DFT results

formula; space group; theory; heat of formation [eV atom⁻¹]
AgO4PZn; P21, monoclinic; r²SCAN; -1.79
TaW4Mo; P21/m; r²SCAN; -0.08
Ag4Ca2Ga3Mg; P-4m2, tetragonal; r²SCAN; -0.28
PuSr3Te4; P4/mmm, tetragonal; r²SCAN+rVV10; -1.86